DFT results

When CaLaAlSiO6 (F-43m) is calculated with HSE06 hybrid DFT, the calculated lowest direct bandgap is 5.92 eV.